Relaxed structures from a DFT study of these cases:
- bulk wurtzite Al0.67Sc0.33N; ordered alloy with zigzag chains of the rarer cation, stress-free
- bulk fcc Ni; stress-free
- a shorted capacitor of wurtzite Al0.67Sc0.33N (0001) between Ni(111) electrodes; 8 cation planes thick, ordered alloy with zigzag chains of the rarer cation, fcc Ni strained to fit the film, abrupt single-domain model

They can include metastable forms, forms that only their symmetry keeps from distorting, and reference structures, such as a clean host or a free molecule. Many lattices were held, and may come from another functional. Learned potentials proposed many of the starting structures, and made any amorphous part.

A periodic stack of film and electrode (48 Al, 72 N, 80 Ni and 24 Sc atoms, net moment 54.7 μB), relaxed in r2SCAN+rVV10 with its third lattice vector free:
224
Lattice="0 9.8101 0 -8.4546 4.9051 0 0.3281 -1.8308 30.1776" pbc="T T T"
Al -2.741 1.714 0.073
Al -5.538 3.243 0.1
N -5.457 6.786 1.82
N -8.271 8.05 1.824
N -2.638 8.032 1.822
N -8.332 11.61 1.851
N -2.642 1.825 1.954
N -5.481 3.151 1.978
N -0.081 0.009 2.095
N -2.881 4.953 2.142
N -5.739 9.845 2.14
Sc -6.43 4.961 2.345
Sc -3.623 9.839 2.348
Sc -0.793 4.916 2.443
Al -0.863 1.705 2.489
Al -3.695 3.259 2.527
Al -3.699 6.642 2.493
Al -0.894 8.143 2.499
Al -6.521 8.164 2.509
Al -6.547 11.526 2.503
N -0.94 1.82 4.37
N -3.771 3.165 4.404
N -3.796 6.745 4.363
N -0.976 8.042 4.37
N -6.607 8.054 4.375
N -6.621 11.63 4.383
N -6.358 4.95 4.541
N -3.538 9.847 4.544
N -0.722 4.93 4.579
Sc 0.011 0.024 4.857
Sc -2.825 4.955 4.876
Sc -5.63 9.849 4.852
Al -2.728 1.712 4.965
Al -5.564 3.266 4.962
Al -5.564 6.621 4.982
Al -8.371 8.155 5.001
Al -2.748 8.173 4.979
Al -8.383 11.522 4.997
N -5.488 3.159 6.85
N -2.659 1.813 6.852
N -5.482 6.721 6.859
N -8.298 8.06 6.873
N -2.668 8.065 6.858
N -8.309 11.624 6.87
N -0.077 0.03 7.026
N -2.899 4.944 7.044
N -5.716 9.845 7.034
Al -3.705 3.258 7.445
Sc -6.449 4.938 7.367
Sc -0.813 4.936 7.376
Sc -3.632 9.849 7.366
Al -0.883 1.704 7.456
Al -3.705 6.621 7.463
Al -6.517 8.168 7.461
Al -0.888 8.17 7.459
Al -6.522 11.523 7.453
N -0.957 1.806 9.337
N -3.779 3.156 9.331
N -3.778 6.719 9.343
N -6.594 8.064 9.343
N -0.959 8.071 9.338
N -6.598 11.625 9.337
N -6.367 4.939 9.53
N -0.731 4.938 9.544
N -3.552 9.844 9.537
Sc 0.005 0.033 9.875
Al -2.736 1.716 9.935
Al -5.557 3.259 9.936
Al 0.079 3.251 9.938
Sc -2.822 4.936 9.861
Al -5.557 6.618 9.942
Al 0.079 6.626 9.938
Al -2.737 8.163 9.938
Sc -5.64 9.846 9.862
N -2.654 1.818 11.814
N -5.478 3.16 11.816
N -5.479 6.715 11.821
N -8.298 8.051 11.817
N -2.654 8.06 11.817
N -8.298 11.636 11.818
N -0.069 0.033 12.05
N -2.894 4.937 12.036
N -5.72 9.844 12.034
Sc -0.79 4.938 12.318
Sc -3.614 9.844 12.321
Al -0.886 1.717 12.441
Al -3.703 3.246 12.425
Sc -6.431 4.937 12.361
Al -3.702 6.629 12.425
Al -6.527 8.149 12.425
Al -0.886 8.16 12.442
Al -6.526 11.538 12.426
N -0.966 1.817 14.326
N -3.783 3.136 14.302
N -3.781 6.738 14.302
N -6.607 8.038 14.301
N -0.965 8.06 14.327
N -6.606 11.649 14.301
N -6.354 4.939 14.545
N -0.703 4.938 14.477
N -3.529 9.843 14.469
Sc -2.808 4.937 14.749
Sc -5.634 9.843 14.745
Sc 0.001 0.034 14.826
Al -2.747 1.702 14.924
Al -5.546 3.248 14.927
Al 0.081 3.26 14.919
Al -5.545 6.63 14.925
Al 0.082 6.615 14.919
Al -2.747 8.174 14.924
N -2.68 1.8 16.821
N -5.468 3.135 16.816
N 0.147 3.148 16.812
N -2.911 4.938 16.85
N -5.466 6.744 16.812
N 0.147 6.724 16.812
N -2.681 8.076 16.821
N -5.752 9.844 16.837
N -0.08 0.032 17.006
Sc -6.421 4.942 17.308
Al -0.899 1.705 17.417
Al -3.676 3.295 17.427
Sc -0.851 4.936 17.36
Al -3.677 6.579 17.423
Al -6.514 8.198 17.399
Al -0.898 8.169 17.41
Sc -3.711 9.844 17.385
Al -6.513 11.488 17.398
Ni -0.014 0.014 19.315
Ni -2.138 1.25 19.705
Ni 0.004 2.499 19.68
Ni -6.329 3.655 19.733
Ni -2.134 3.691 19.708
Ni -4.228 4.91 19.678
Ni -2.135 6.135 19.704
Ni -6.33 6.166 19.74
Ni 0.001 7.33 19.667
Ni -2.137 8.576 19.696
Ni -4.236 2.451 19.768
Ni 0.002 4.915 19.816
Ni -4.237 7.372 19.772
Ni -6.333 8.609 19.824
Ni -6.333 11.027 19.818
Ni -4.231 9.816 19.893
Ni -1.417 0.016 21.638
Ni -7.772 3.7 21.627
Ni -7.776 6.142 21.632
Ni -1.42 2.48 21.713
Ni -3.529 3.692 21.736
Ni -5.633 4.917 21.7
Ni -1.429 4.916 21.729
Ni -3.526 6.138 21.73
Ni -1.414 7.36 21.695
Ni -3.522 1.249 21.807
Ni -5.633 2.459 21.788
Ni -5.638 7.378 21.782
Ni -7.758 8.602 21.774
Ni -3.52 8.59 21.807
Ni -5.642 9.827 21.844
Ni -7.756 11.055 21.767
Ni -7.066 4.924 23.641
Ni -0.728 1.25 23.678
Ni -4.935 3.698 23.742
Ni -0.728 3.705 23.734
Ni -2.821 4.922 23.738
Ni -4.922 6.153 23.718
Ni -0.718 6.156 23.725
Ni -7.066 7.386 23.716
Ni -0.726 8.612 23.666
Ni -7.057 12.287 23.729
Ni -2.828 2.474 23.783
Ni -2.815 7.379 23.761
Ni -4.928 8.609 23.811
Ni -7.055 9.842 23.795
Ni -2.818 9.835 23.8
Ni -4.931 11.061 23.83
Ni -0.042 0.046 25.63
Ni -6.351 6.163 25.611
Ni -0.021 2.477 25.69
Ni -6.345 3.699 25.691
Ni -4.245 4.929 25.701
Ni -0.013 4.928 25.742
Ni -2.131 6.155 25.731
Ni -0.02 7.381 25.674
Ni -2.133 1.263 25.825
Ni -2.125 3.708 25.785
Ni -4.221 7.394 25.791
Ni -6.348 8.623 25.782
Ni -2.13 8.614 25.813
Ni -6.347 11.079 25.839
Ni -4.249 2.482 25.852
Ni -4.23 9.836 25.895
Ni -7.793 3.732 27.531
Ni -5.716 4.963 27.619
Ni -7.727 6.129 27.584
Ni -3.562 6.11 27.736
Ni -5.685 7.316 27.681
Ni -1.402 7.357 27.74
Ni -7.788 8.556 27.748
Ni -1.359 0.019 27.796
Ni -1.35 2.51 27.8
Ni -3.558 3.777 27.767
Ni -1.401 4.955 27.761
Ni -7.796 11.085 27.763
Ni -3.517 1.3 27.878
Ni -5.738 2.589 27.944
Ni -5.713 9.818 27.862
Ni -3.519 8.516 27.963
N -6.325 6.171 29.292
N -3.496 4.923 29.449
N -0.685 6.171 29.379
N -0.644 -0.089 29.625
N -0.399 3.077 29.682
N -6.256 9.784 29.721
N -3.424 1.364 29.787
N -6.026 3.069 29.966
N -3.272 8.048 29.984
Sc -2.489 3.148 30.148
Al -5.258 4.765 30.124
Al -8.082 6.302 30.12
Al -2.449 6.358 30.13
Sc -5.339 7.985 30.14
Al -8.07 9.66 30.147
Sc -8.117 12.849 30.091
